Mg3CdHf4Pt6 (Pm) by PBEsol (remark: doubtful: it relaxed to a cell whose proportions differ from the given one's by over 8%) -> mixing enthalpy with respect to R3m Mg2Hf2Pt3 and R3m Cd2Hf2Pt3 8.446 meV per atom